Compound, Symmetry, Theory, Lattice constant a [Å], Lattice constant c [Å], expt.
InNaSe2, R-3m, r²SCAN, 3.995, 20.933, "a = 3.972, c = 20.89 Å (CsCl2I type)"